Compound & System & Method & Remark & Adsorption energy (negative if bound) [eV] \\
\hline
bis(N,N'-diisopropylacetamidinato)manganese adsorbed on α-cristobalite SiO2(101) with 4.9 single silanols per nm² & coverage 0.61 per nm², intact & ωB97M-V//r²SCAN+rVV10 & the same calculation in r2SCAN+rVV10 missed its lab check; at best metastable, as a reacted form is lower in r2SCAN+rVV10 & -1.20 \\